First-principles data

- Mg2TeSe [I-42d]: r²SCAN+rVV10 rms vibrational amplitude of magnesium along a single axis at T = 298 K 0.131 Å, rms vibrational amplitude of tellurium along a single axis at T = 298 K 0.123 Å, rms vibrational amplitude of selenium along a single axis at T = 298 K 0.119 Å
- MgCdSi2P4 [I-4]: r²SCAN upper limit of the phonon spectrum 512 cm⁻¹, highest zone-center longitudinal optical phonon frequency 512 cm⁻¹, arithmetic mean of the phonon frequencies 281 cm⁻¹, Θ_D from the first moment of the phonon DOS 539 K, max. phononic bandgap width 51 cm⁻¹, phonon zero-point energy E_ZP 52.2 meV per atom
- Sr2ScInS5 [Cmc21]: r²SCAN C11 112 GPa, C12 23.9 GPa, C13 28.8 GPa, C22 64.9 GPa, C23 34.4 GPa, C33 69.1 GPa
- BaSn2F6 [C2/c]: r²SCAN ε_∞ 2.86, ionic dielectric constant 11.8, refractive index 1.69, refractive index anisotropy (Δn) 0.069, reflectance R (hν < E_g) 0.066, electronic polarizability 15.1 Å³ per formula unit